Simulation summary

At the RPBE on rescaled r²SCAN geometries level, the bound S–vacancy pair, with the vacancy on the Mo site, in tetragonal moly disilicide in No. 139 (S next to 5 Si, including the vacancy's formation, S taken from H2S with release of H2, removed Mo referred to the pure element) (remark: not checked against measurements; vacancy energies converge slowly with the cell's size in this crystal) shows a solution energy without ZPE correction of 5.63 eV and an energy of solution corrected for zero-point vibrations using r2SCAN frequencies of 5.55 eV. At the optB86b-vdW on r²SCAN geometries level, Zn_i in hexagonal tantalum(III) nitride in No. 189 (remark: not checked against measurements; may not be converged with the cell's size; it pushes an atom of N off its site) shows an E_sol(Zn) vs. bulk Zn of 7.60 eV. At the optB86b-vdW on r²SCAN geometries level, Mn_Ta in tetragonal tantalum nitride (Ta4N5) in No. 87 (remark: not checked against measurements) shows a Mn impurity formation energy, referenced to bulk Mn and bulk Ta of 2.31 eV. At the RPBE on r²SCAN geometries level, a single interstitial Y atom in a-TaC (relaxed from the largest voids, mean over sites) (remark: not checked against measurements; a learned potential made the glass; an estimate, as the glass settled further at some sites; the glass settled further at some sites) shows a solution energy with bulk yttrium as the reference state of -0.95 eV. At the PBEsol on r²SCAN geometries level, Cr_Ta in cubic tantalum(IV) carbide in No. 225 (remark: not checked against measurements) shows a Cr impurity formation energy, referenced to bulk Cr and bulk Ta of 1.88 eV. According to r²SCAN on r²SCAN+rVV10 geometries, one He atom in MgAl2O4 glass (at one cell's lowest site, centred 2.48 Å from the nearest atom of the undisturbed glass, closest contact He to O 2.54 Å) (remark: not checked against measurements; a learned potential made the glass) has a gas insertion energy E_ins (w.r.t. the free gas, negative for binding) of 0.23 eV. According to rev-vdW-DF2 on r²SCAN+rVV10 geometries, one CO molecule in As2Se3 glass (at one cell's lowest site, centred 3.2 Å from the nearest atom of the undisturbed glass, closest contact O to As 3.23 Å) (remark: not checked against measurements; a learned potential made the glass) has a gas insertion energy E_ins (w.r.t. the free gas, negative for binding) of -0.25 eV. According to PBEsol on rescaled r²SCAN geometries, N_i in hexagonal vanadium aluminium carbide in No. 194 (most stable site, N next to 3 Al and 2 V, N taken from NH3 with release of H2) (remark: not checked against measurements) has a solution energy without ZPE correction of 0.41 eV and an energy of solution corrected for zero-point vibrations using r2SCAN frequencies of 0.01 eV.